Simulation summary

According to HSE06-D3(BJ) on r²SCAN+rVV10 geometries, one Se atom on free-standing monolayer h-BN with a four-atom hole (one B and its three neighbours) (where it lands) (remark: bonds of the sheet break open) has a theoretical electronic bandgap at the Gamma point (periodic sheet, 68 atoms) of 4.03 eV.